| formula | system | method | remark | quadrupole coupling C_Q of ¹⁷O [MHz] | field-gradient asymmetry η |
|---|---|---|---|---|---|
| amorphous indium-gallium oxide (2:1 In:Ga) | O atom (bonded to 2 In and 1 Ga; 2.94 Å from the defect) at interstitial H (charge -1; as a hydroxyl; nearest metals In at 2.5 Å, In at 2.6 Å, In at 2.7 Å, Ga at 2.8 Å and Ga at 3.1 Å) | r²SCAN | such values missed their lab check; a learned potential made the glass; metals trap two of the electrons, and in HSE06 such forms are almost never as stable as charge +1; includes a lasting rearrangement of the glass; the sign means little, as η is near 1 | 3.85 | 0.99 |